Calculated properties

crystal	space group	case	functional	remark	result
Sr2AgO4	I4/mmm	-	MACE-MPA-0 (machine-learned potential)	-	energy of formation -1.7 eV/atom
CsPH2	Imm2	-	PET-MAD-S 1.6 (machine-learned potential)	-	energy of formation -0.4 eV/atom
L10 PtMn	-	+0.8% uniaxial strain along [001]	LDA (VWN)	-	net moment 0.0 μB/atom
ZrTaAlC	P-6m2	-	MACE-MPA-0 (machine-learned potential)	-	lowest optical phonon at the zone centre (negative if imaginary) 57.25 cm⁻¹
Nb2CrMn	Fm-3m	on the lattice of Nb2CrRu	r²SCAN+rVV10	doubtful	mean Fermi velocity 4.802 10⁵ m/s
TaWMoN3	R3	-	r2SCAN	-	density of states within about 0.2 eV of the Fermi level 0.478 states/eV per atom; Drude plasma energy (mean over directions) 6.101 eV; Drude plasma energy (in the basal plane) 5.898 eV; Drude plasma energy (along c) 6.487 eV; resistivity times mean free path, ρλ (mean over directions) 7.425 10⁻¹⁶ Ω m²; resistivity times mean free path, ρλ (in the basal plane) 7.796 10⁻¹⁶ Ω m²
Ag2ZnIn	Fmmm	-	SCAN	-	density of states within about 0.4 eV of the Fermi level 0.274 states/eV per atom
BaCaPd	P2_1/m	-	PET-OMat-S (machine-learned potential)	-	volume 38 Å³/atom
LaIrCuZn	R3m	-	HSE06	-	energy of formation -0.4 eV/atom
Ga3AlP2Sb2	Cmm2	+3% uniaxial strain along [001]	rVV10+SOC	-	energy relative to the unstrained cell 4.920 meV/atom; uniaxial stress, positive in tension 2.106 GPa
Ga3TeSe2	Cm	-0.5% biaxial strain in the (001) plane	LDA	-	theoretical smallest direct gap 0.560 eV
Ti3WC2As2	P3m1	-	PBEsol	doubtful	phonon-limited resistivity at 300 K 31 μΩ cm
Ga5P2As3	C2	on the lattice of In5P2As3	r2SCAN	-	mean distance to the nearest neighbour 2.580 Å; mean distance from the Ga site to its 4 nearest neighbours 2.610 Å
InGa3N3As	Cm	+2% biaxial strain in the (010) plane	PBEsol	-	lowest optical phonon at the zone centre (negative if imaginary) 72.33 cm⁻¹
TiTeH2	Cm	-	MS-PBEl	-	volume 12 Å³/atom
CaCd2Sb2	P-3m1	at 2 GPa	HSE06	-	theoretical band gap 0.9 eV